Calculated properties

With DD-PBE0 on HSE06 geometries, we obtain for the Al self-interstitial (Al(i)) in alpha-Al2O3 in R-3c, #167 (charge -2, spin 1/2, about C3 symmetry, nucleus: O with 3 Al at 1.75 to 1.80 Å, 2.96 Å from the atom with the most spin, mean of 3 alike) (remark: the state is in doubt; the sign means little, as η is near 1) an e²qQ/h for ¹⁷O of -3.54 MHz. Calculations on Cr on Si's site in α-quartz SiO2 in P3221 (charge 0, spin 1, about C2 symmetry, nucleus: O with 2 Si at 1.61 to 1.62 Å, 3.53 Å from the atom with the most spin, mean of 2 alike) with r2SCAN on HSE06 geometries yield an e²qQ/h for ¹⁷O of -5.18 MHz and a spin-up minus spin-down electron count in the atom's Voronoi cell of 0.001 electrons. Calculations on the N–Si complex (NO–SiHf) in monoclinic HfO2 (charge +2, spin 1/2, on the O site with 3 Hf at a mean 2.08 Å, about C1 symmetry, nucleus: O with 3 Hf at 2.04 to 2.12 Å, 2.61 Å from the atom with the most spin) with r2SCAN on HSE06 geometries yield an e²qQ/h for ¹⁷O of -0.92 MHz and a spin-up minus spin-down electron count in the atom's Voronoi cell of 0.025 electrons. With r2SCAN on HSE06 geometries, we obtain for Mg on Zn's site next to a vacancy of Zn in wurtzite ZnO in P63mc (charge +1, spin 3/2, about Cs symmetry, nucleus: O with 2 Zn at 1.91 Å and 1 Mg at 1.92 Å, 3.44 Å from the atom with the most spin) an e²qQ/h for ¹⁷O of 2.80 MHz and a spin-up minus spin-down electron count in the atom's Voronoi cell of 0.208 electrons. Calculations on a Cu dopant on an In site (CuIn) in cubic In2O3 (charge -1, spin 1/2, on the In site with 6 O at a mean 2.19 Å, about C2 symmetry, nucleus: O with 3 In at 2.07 to 2.14 Å, 2.43 Å from the atom with the most spin, mean of 2 alike) with DD-PBE0 on HSE06 geometries (remark: the sign means little, as η is near 1) yield an e²qQ/h for ¹⁷O of 2.57 MHz. With DFT-HSE06, we obtain for a vacancy of Zn in InGaZnO4 in P2/m (Ga and Zn ordered in rows, charge -1, spin 1/2, about Cs symmetry, nucleus: O with 1 Zn at 2.02 Å and 3 In at 2.15 to 2.19 Å, 2.71 Å from the atom with the most spin) (remark: this charge is never the stable one; the sign means little, as η is near 1) an e²qQ/h for ¹⁷O of 1.08 MHz and a η of 0.92. Calculations on an As dopant on an O site (AsO) in m-ZrO2 (charge 0, spin 1/2, on the O site with 3 Zr at a mean 2.09 Å, about C1 symmetry, nucleus: O with 4 Zr at 2.14 to 2.36 Å, 3.02 Å from the atom with the most spin) with r2SCAN on HSE06 geometries (remark: this charge is never the stable one) yield an e²qQ/h for ¹⁷O of -0.94 MHz and a spin-up minus spin-down electron count in the atom's Voronoi cell of 0.027 electrons. With r2SCAN on HSE06 geometries, we obtain for an Al dopant on a Sn site (AlSn) in rutile SnO2 (charge 0, spin 1/2, about C2v symmetry, nucleus: O with 1 Al at 2.12 Å and 2 Sn at 2.21 Å, with the most spin) an e²qQ/h for ¹⁷O of -8.29 MHz and a spin-up minus spin-down electron count in the atom's Voronoi cell of 0.674 electrons. With r2SCAN on HSE06 geometries, we obtain for the C–F complex (CO–FO) in beta-Ga2O3 (charge 0, spin 1/2, on the O site with 3 Ga at a mean 1.91 Å and the O site with 3 Ga at a mean 1.87 Å, about C1 symmetry, nucleus: O with 3 Ga at 1.80 to 1.98 Å, 2.89 Å from the atom with the most spin) (remark: this charge is never the stable one) an e²qQ/h for ¹⁷O of 6.62 MHz and a spin-up minus spin-down electron count in the atom's Voronoi cell of 0.039 electrons. With r2SCAN on HSE06 geometries, we obtain for a Cu dopant on a Hf site (CuHf) in ordered Hf0.5Zr0.5O2 in Pc, #7 (polar orthorhombic phase, Hf and Zr in alternate (001) planes, charge 0, spin 3/2, about C1 symmetry, nucleus: O with 1 Cu at 1.98 Å, 1 Hf at 2.12 Å and 2 Zr at 2.14 to 2.27 Å, 1.98 Å from the atom with the most spin) (remark: a lower, rearranged state exists) an e²qQ/h for ¹⁷O of -3.19 MHz and a spin-up minus spin-down electron count in the atom's Voronoi cell of 0.189 electrons. With r2SCAN on HSE06 geometries, we obtain for a Cu dopant on a Ti site (CuTi) in rutile (TiO2) (charge 0, spin 3/2, about C1 symmetry, nucleus: O with 3 Ti at 1.91 to 2.00 Å, 3.54 Å from the atom with the most spin, mean of 2 alike) (remark: a lower, rearranged state exists) an e²qQ/h for ¹⁷O of 1.43 MHz and a spin-up minus spin-down electron count in the atom's Voronoi cell of 0.036 electrons.